Calculated properties

| compound | space group | system | method | remark | result |
|---|---|---|---|---|---|
| Ca-substituted polar orthorhombic HfO2 with Ca on 3.12% of cation sites and 1.56% of the O sites vacant to compensate it | - | (111) thin film, 0% epitaxial strain, one Hf31CaO63 SQS supercell, lowest unconstrained path found for ferroelectric switching of 32 f.u. | r²SCAN | not checked against measurements | polarization switching barrier 52.5 meV per formula unit |
| α-quartz SiO2 | P3221 | As on Si's site next to P on Si's site, charge +1, spin 1/2, about C1 symmetry, nucleus: As with 4 O at 1.72 to 2.01 Å, part of the defect and with the most spin | r2SCAN on HSE06 geometries | this charge is never the stable one; the isotropic part lacks core polarization; in a test radical the isotropic part was over 25% off the all-electron value | isotropic part of the ⁷⁵As hyperfine interaction 4399 MHz; axial hyperfine interaction parameter b for ⁷⁵As (where A∥ = a + 2b) 88.6 MHz |